Calculations on the point defect $\mathrm{v_{O}}^{0}$ in monoclinic K$_{2}$H$_{2}$VOF$_{5}$ (space group C2/c) (44-atom cell, from the pure elements) with DFT-HSE06 yield a formation energy of 3.92 eV.

With DFT-r2SCAN, we obtain for the (100) surface of NbRh8 (space group I4/mmm) (8.1 Å film) a mean distance to the nearest neighbour of 2.603 Å, a distance between the film's outermost nuclei of 6.616 Å and a shortest distance between two atoms of 2.575 Å.

With SevenNet-l3i5 (machine-learned potential), we obtain for orthorhombic YAsO (space group Imm2) a bulk modulus of 87 GPa.

With r²SCAN+rVV10, we obtain for tetragonal RhRuZr$_{4}$ (space group P4/mmm) a formation energy of -0.53 eV/atom.